Simulation summary

Crystal  Symmetry  Theory  Result
Ba2AgGa2  C2/m  r²SCAN  hyperbolic bandwidth 0.00 eV; mean interband ε″ (800–2500 nm) 31
NiAuGa4  P4/mmm  r²SCAN  Ni 3d PDOS per atom integrated over occupied states 8.9; Ni 3d-band center vs. EF (occupied states) -2.36 eV; Au 5d PDOS per atom integrated over occupied states 9.5; Au 5d-band center vs. EF (occupied states) -5.51 eV; Ga 4s PDOS per atom integrated over occupied states 1.1; Ga 4s-band center vs. EF (occupied states) -6.68 eV
Y5Sc4Pt4  I4/m  r²SCAN  Bader partial charge averaged over Y sites 1.41 e; Bader partial charge averaged over Sc sites 1.24 e; Bader partial charge averaged over Pt sites -2.97 e
Pd20Sb7  R-3  r²SCAN  Bader partial charge averaged over Pd sites -0.22 e; Bader partial charge averaged over Sb sites 0.62 e